When NiRhAs (P4/nmm) is calculated with r²SCAN, the relative energy of the half-Heusler form is 86 meV per atom.
We ran r²SCAN on NaCdAs (P4/nmm) and found that its relative energy of the half-Heusler form is 4 meV per atom.
When LiZnAs (P4/nmm) is calculated with r²SCAN, the relative energy of the half-Heusler form is -75 meV per atom.